Computed values

crystal; system; method; remark; result
amorphous indium gallium oxide with an atomic In:Ga ratio of 2:1; "O atom (bonded to 3 In and 1 Ga; 3.92 Å from the defect) at interstitial H (charge -1; as H on metal; nearest metals In at 2.0 Å, In at 2.0 Å, Ga at 3.0 Å, Ga at 3.2 Å and In at 3.5 Å)"; LAK on r²SCAN geometries; "such values missed their lab check; a learned potential made the glass; usually not the lowest form at this charge; includes a lasting rearrangement of the glass"; nuclear quadrupole coupling constant C_Q of ¹⁷O 2.20 MHz
amorphous In-Ga-Zn oxide (In:Ga:Zn = 10:1:1); "O atom (bonded to 4 In; 3.29 Å from the defect) at interstitial H (charge +1; as a hydroxyl; nearest metals Zn at 2.5 Å, In at 2.8 Å, In at 2.9 Å, In at 2.9 Å and In at 3.0 Å)"; HSE06 on r²SCAN geometries; "such values missed their lab check; a learned potential made the glass; the sign means little, as η is near 1"; nuclear quadrupole coupling constant C_Q of ¹⁷O 1.47 MHz
amorphous In-Ga oxide (In:Ga = 3:1); "O atom (bonded to 4 In; 3.34 Å from the defect) at an O vacancy (charge +2; the missing O was bonded to 3 In and 1 Ga; nearest metals In at 2.1 Å, Ga at 2.4 Å, In at 2.5 Å, In at 2.7 Å and Ga at 3.3 Å)"; HSE06 on r²SCAN geometries; "such values missed their lab check; a learned potential made the glass"; nuclear quadrupole coupling constant C_Q of ¹⁷O -2.49 MHz
Ga2O3 (amorphous); "O atom (bonded to 3 Ga; 3.69 Å from the defect) at an O vacancy (charge +2; the missing O was bonded to 2 Ga; nearest metals Ga at 2.5 Å, Ga at 2.9 Å, Ga at 3.2 Å, Ga at 3.4 Å and Ga at 3.6 Å)"; HSE06 on r²SCAN geometries; "such values missed their lab check; a learned potential made the glass; includes a lasting rearrangement of the glass"; nuclear quadrupole coupling constant C_Q of ¹⁷O 4.41 MHz
amorphous In-Ga oxide (In:Ga = 1:1); "O atom (bonded to 2 In and 1 Ga; 3.05 Å from the defect) at an O vacancy (charge 0; the missing O was bonded to 1 In and 2 Ga; nearest metals Ga at 1.5 Å, In at 1.6 Å, Ga at 2.6 Å, Ga at 3.3 Å and In at 3.4 Å)"; HSE06 on r²SCAN geometries; "such values missed their lab check; a learned potential made the glass"; nuclear quadrupole coupling constant C_Q of ¹⁷O 5.11 MHz
amorphous indium zinc oxide with an atomic In:Zn ratio of 1:1; O atom (bonded to 3 In at 2.05 to 2.21 Å), quenched structure 7, no defects; r²SCAN with semicore states; "such values missed their lab check; a learned potential made the glass"; nuclear quadrupole coupling constant C_Q of ¹⁷O 5.15 MHz
amorphous In-Ga-Zn oxide (In:Ga:Zn = 3:1:1); "O atom (bonded to 2 In and 1 Ga; 2.51 Å from the defect) at an O vacancy with one H 3.6 Å away (charge -1; as H on metal; the missing O was bonded to 3 In; the metals nearest to the vacant site are Ga at 1.7 Å, In at 1.7 Å, In at 2.3 Å, In at 3.1 Å and In at 3.1 Å)"; HSE06 on r²SCAN geometries; "such values missed their lab check; a learned potential made the glass; it may ionize in a larger cell; metals trap two of the electrons, and in HSE06 such forms are almost never as stable as charge +1"; nuclear quadrupole coupling constant C_Q of ¹⁷O 4.70 MHz
amorphous indium gallium zinc oxide with an atomic ratio of In:Ga:Zn = 1:3:6; "O atom (bonded to 1 In, 1 Ga and 2 Zn; 2.67 Å from the defect) at an O vacancy (charge 0; the missing O was bonded to 1 In, 1 Ga and 2 Zn; nearest metals In at 1.6 Å, Ga at 1.9 Å, Zn at 2.1 Å, Zn at 2.1 Å and Zn at 3.5 Å)"; LAK on r²SCAN geometries; "such values missed their lab check; a learned potential made the glass"; nuclear quadrupole coupling constant C_Q of ¹⁷O -1.92 MHz
amorphous indium gallium zinc oxide with an atomic ratio of In:Ga:Zn = 2:1:3; "O atom (bonded to 2 In and 2 Zn; 3.43 Å from the defect) at interstitial H (charge -1; as a hydroxyl; nearest metals Zn at 2.5 Å, Zn at 2.6 Å, Zn at 2.6 Å, Ga at 2.7 Å and In at 2.7 Å)"; r²SCAN; "such values missed their lab check; a learned potential made the glass; it may ionize in a larger cell; metals trap two of the electrons, and in HSE06 such forms are almost never as stable as charge +1; the sign means little, as η is near 1"; "nuclear quadrupole coupling constant C_Q of ¹⁷O -2.16 MHz; asymmetry parameter η of the electric field gradient tensor 0.94"
amorphous gallium zinc oxide with an atomic Ga:Zn ratio of 1:2; "O atom (bonded to 1 Ga and 2 Zn; 1.52 Å from the defect) at interstitial H (charge +1; as a hydroxyl; nearest metals Ga at 2.2 Å, Ga at 2.4 Å, Zn at 2.5 Å, Zn at 2.7 Å and Zn at 2.9 Å)"; LAK on r²SCAN geometries; "such values missed their lab check; a learned potential made the glass"; nuclear quadrupole coupling constant C_Q of ¹⁷O -3.65 MHz
amorphous indium gallium zinc oxide with an atomic ratio of In:Ga:Zn = 1:3:2; "O atom (bonded to 1 In and 2 Zn; to 2 In and 2 Zn without the defect; 2.34 Å from the defect) at interstitial H (charge -1; as a hydroxyl; nearest metals Ga at 2.4 Å, Zn at 2.5 Å, In at 2.6 Å, Zn at 2.8 Å and Zn at 2.8 Å)"; HSE06 on r²SCAN geometries; "such values missed their lab check; a learned potential made the glass; metals trap two of the electrons, and in HSE06 such forms are almost never as stable as charge +1"; nuclear quadrupole coupling constant C_Q of ¹⁷O 5.43 MHz
amorphous In-Zn oxide (In:Zn = 5:1); "O atom (bonded to 4 In; 3.57 Å from the defect) at an O vacancy (charge +2; the missing O was bonded to 4 In; nearest metals In at 2.0 Å, In at 2.5 Å, In at 2.9 Å, In at 3.0 Å and Zn at 3.2 Å)"; r²SCAN; "such values missed their lab check; a learned potential made the glass; includes a lasting rearrangement of the glass"; "nuclear quadrupole coupling constant C_Q of ¹⁷O 1.04 MHz; asymmetry parameter η of the electric field gradient tensor 0.88"